Compound, System, Theory, Remark, "Base-10 logarithm of the per-site net rate in s⁻¹ at 150 °C, assuming no competing reactions", "Base-10 logarithm of the per-site net rate in s⁻¹ at 250 °C, assuming no competing reactions", "Base-10 logarithm of the per-site net rate in s⁻¹ at 350 °C, assuming no competing reactions"
OH-terminated amorphous HfO2 (6.7 OH nm⁻²), "reaction [C3H7O]* + Hf(NMe2)4 → NMe2* + [C3H7O]Hf(NMe2)3 (Hf(NMe2)4 = tetrakis(dimethylamido)hafnium) at a full inhibitor layer of isopropanol (bound by iPrOH + OH* → C3H7O* + H2O; 5.0 per nm²), less one molecule per cell,, 1.19 nm² cell, gas at 10 Pa", transition-state theory on r²SCAN+rVV10, not checked against measurements; an unconfirmed saddle; one patch of a glass that a learned potential made; with estimated vibrations, -35.0, -29.8, -26.2
bare TiN(100), "reaction [C6H6N]* + Co(CO)3(NO) → [C6H6N]Co(CO)2(NO)* + CO at a full inhibitor layer of aniline (bound by aniline → C6H6N* + ½ H2; 4.5 per nm²), 1.78 nm² cell, gas at 10 Pa", transition-state theory on optB88-vdW//r²SCAN+rVV10, not checked against measurements; a higher saddle may lie on the way; no saddle was found; the products lie above the transition state; with estimated vibrations, -26.1, -21.5, -18.3